{"compound": "cubic ordered Ga0.75Al0.25N", "space_group": "P-43m, cubic", "system": "Vac_Ga^×, cell size N_atoms = 32", "method": "PBE+D3(BJ)", "net spin moment of the cell [μB]": 3, "largest spin moment on one atom [μB]": 0.694}
{"compound": "CoCl2", "system": "Li substituting for Co in a sheet, 14.3% Li", "method": "r2SCAN", "net spin moment of the cell [μB]": 19, "largest spin moment on one atom [μB]": 2.677}
{"compound": "tetragonal Au2SrO4", "space_group": "I41/a, tetragonal", "system": "Vac_Sr^×, cell size N_atoms = 28", "method": "optB88-vdW", "net spin moment of the cell [μB]": 2, "largest spin moment on one atom [μB]": 0.127}
{"compound": "trigonal InCu2ScO4", "space_group": "P-3m1, trigonal", "system": "N_O (site 2 of 2), doped with 25% nitrogen", "method": "r2SCAN", "remark": "doubtful: the cell isn't fully relaxed", "net spin moment of the cell [μB]": 1, "largest spin moment on one atom [μB]": 0.494}
{"compound": "rhombohedral LiF2H", "space_group": "R-3m, rhombohedral", "system": "Vac_H^×, (0001) biaxial strain ε = -2% (indexed on the ordered crystal's axes), 32 atoms per cell", "method": "PBE", "net spin moment of the cell [μB]": 1, "largest spin moment on one atom [μB]": 0.432}
{"compound": "rhombohedral ordered NaLiTe0.5Se0.5", "space_group": "R3m, rhombohedral", "system": "Zn_Na (next to 6 Li, 1 Se and 3 Te), doped with 12.5% zinc", "method": "revPBE", "remark": "doubtful", "net spin moment of the cell [μB]": 0.103, "largest spin moment on one atom [μB]": 0.025}
{"compound": "trigonal ordered W0.5Mo0.5SeTe", "space_group": "P3m1, trigonal", "system": "Bi_Se (site 1 of 4), 1/16 substitution", "method": "HSE06", "remark": "doubtful", "net spin moment of the cell [μB]": 0.443, "largest spin moment on one atom [μB]": 0.083}
{"compound": "CdHgS2", "space_group": "R3m", "system": "neutral Cd vacancy, 28-atom cell", "method": "HSE06", "remark": "doubtful", "net spin moment of the cell [μB]": 2}
{"compound": "monoclinic strontium titanate (SrTiO3)", "space_group": "Pm, monoclinic", "system": "Bi_Ti, 1/6 substitution", "method": "PBE", "net spin moment of the cell [μB]": 0.999, "largest spin moment on one atom [μB]": 0.199}
{"compound": "HfSnGe2O8", "space_group": "I-4", "system": "Sb substituting for Ge (site 1 of 2), 1 in 8", "method": "PBEsol", "remark": "doubtful: the moment doesn't fit the electron count, so bands are partly filled on this k-mesh", "net spin moment of the cell [μB]": 0.777, "largest spin moment on one atom [μB]": 0.193}
{"compound": "fluorite-type strontium chloride", "system": "Se_Cl, doped with 12.5% selenium", "method": "r2SCAN", "net spin moment of the cell [μB]": 1, "largest spin moment on one atom [μB]": 0.467}
{"compound": "MgZnSiO4", "space_group": "I212121", "system": "Ga substituting for Zn, 1 in 4", "method": "PBE+D3", "remark": "doubtful", "net spin moment of the cell [μB]": 0.262, "largest spin moment on one atom [μB]": 0.051}